DFT results

Crystal  Space group  System  Method  Remark  Result  measured
CoPdSi₂  P2₁, monoclinic  uniaxial ε_[100] = +2.4%, ε_⊥ = 0  GGA-PBEsol  -  density of states within about 0.2 eV of the Fermi level 0.436 states/eV per atom; energy relative to the unstrained cell 5.547 meV/atom; uniaxial stress, positive in tension 5.776 GPa  -
Ag₂In  Cm, monoclinic  biaxial ε_∥ = -1.2%, (001) plane  DFT-LDA  -  density of states within about 0.2 eV of the Fermi level 0.249 states/eV per atom; energy relative to the unstrained cell 2.408 meV/atom; mean in-plane stress, positive in tension -1.647 GPa  -
L12 PtNi3  Pm-3m  at 4 GPa  GGA-PBEsol  -  density of states within about 0.2 eV of the Fermi level 1.607 states/eV per atom; spin polarisation near the Fermi level -67.31 %; largest spin moment on one atom 0.705 μB  -
RhTe  P63/mmc  -  DFT-LDA  -  density of states within about 0.2 eV of the Fermi level 0.625 states/eV per atom  -
B82 Ni₂In  -  P = 2 GPa  DFT-LDA  doubtful: the average over energy may be far from the value at the Fermi level itself, and can even change the other way  density of states within about 0.2 eV of the Fermi level 0.653 states/eV per atom  -
Rh  Fm-3m, cubic  P = 12 GPa  GGA-PBEsol  -  density of states within about 0.2 eV of the Fermi level 1.182 states/eV per atom; mean Fermi velocity 6.570 10⁵ m/s; melting point 2626 K  Rh (fcc, Fm-3m) at ambient pressure: melting point = 2239 K
Pd₂RuNiGe₂  P-6m2, hexagonal  -  GGA-PBE  -  density of states within about 0.2 eV of the Fermi level 0.554 states/eV per atom  -
ordered W₀.₈Mo₀.₂N  Cm, monoclinic  P = 12 GPa  PW91  -  density of states within about 0.2 eV of the Fermi level 0.516 states/eV per atom  -
CrSeTe  P3m1, trigonal  shear strain of +1.5% between the [0001] and [11-20] directions  rev-vdW-DF2  -  density of states within about 0.2 eV of the Fermi level 0.526 states/eV per atom; mean Fermi velocity 4.312 10⁵ m/s; spin polarisation near the Fermi level 55.47 %; largest spin moment on one atom 2.581 μB; energy relative to the unstrained cell 0.289 meV/atom; shear stress 0.267 GPa  -
InBSb₂  R3m, rhombohedral  P = 4.5 GPa  r2SCAN+D4  -  density of states within about 0.2 eV of the Fermi level 0.188 states/eV per atom; mean Fermi velocity 4.525 10⁵ m/s  -
AgZn₃  P-6m2, hexagonal  biaxial ε_∥ = +3.6%, (0001) plane  optB88-vdW  doubtful  density of states within about 0.2 eV of the Fermi level 0.259 states/eV per atom; mean Fermi velocity 10.62 10⁵ m/s; energy relative to the unstrained cell 11.41 meV/atom  -
CaCuP  P6₃/mmc, hexagonal  biaxial ε_∥ = -0.75%, (0001) plane  GGA-PBEsol  doubtful  density of states within about 0.2 eV of the Fermi level 0.131 states/eV per atom  -